Computed values

[PBEsol ΔSCF on r2SCAN+rVV10 geometries] Ir(111) with one fcc-bound O atom per four top-layer Ir atoms (2×2 periodicity), surface Ir atom (bonded to 9 Ir, and to O of the adsorbate; 1.2 Å below the adsorbate-free surface's top heavy atom) beside intact adsorbed MoO2Cl2, coverage 0.98 × 10¹⁴ cm⁻² (remark: its lab check passed, but had no case like this; a bond of the surface opens): core-level Ir 4f7/2 binding energy (from the Fermi level, calibrated to one measured line) = 60.92 eV, core-level Ir 4f7/2 binding-energy shift (relative to the substrate's own line) = 0.11 eV